Simulation summary

| crystal | system | method | shortest O-Hf bond length between adsorbate and surface [angstrom] | closest H···O hydrogen-bonding contact from adsorbate O-H to the acceptor O [angstrom] | largest change in d(O–H) from the free to the adsorbed molecule [angstrom] | largest change in d(C–O) from the free to the adsorbed molecule [angstrom] |
|---|---|---|---|---|---|---|
| iPrOH adsorbed on bare monoclinic HfO2(-111) | coverage 0.76 per nm², intact | r2SCAN+rVV10 | 2.21 | 1.50 | 0.084 | 0.013 |